Computed values

We ran r²SCAN+rVV10 with HSE06 band edges on a W(110)/ThO2(110) (fluorite structure) stack and found that its electron barrier is 2.15 eV. We ran r²SCAN+rVV10 with HSE06 band edges on C2/m CoGe(110) on P-31m InSiTe3(0001) (remark: this method failed a lab check: a barrier's change between two metals on one substrate) and found that its electron barrier is 0.05 eV and its hole barrier is 0.83 eV. We ran r²SCAN with HSE06 band edges on the TiNi/4H-SiC(000-1) contact (remark: this method failed its lab check) and found that its electron barrier is 0.99 eV and its hole barrier is 2.15 eV. We ran r²SCAN+rVV10 with HSE06 band edges on Pt(001) on SiO2(001) (α-cristobalite structure) and found that its electron barrier is 4.11 eV. In the lab, Pt on SiO2 (amorphous) shows a Schottky barrier for electrons of 4.3 eV (film, 300 K, photoelectric threshold, metal into oxide, internal photoemission).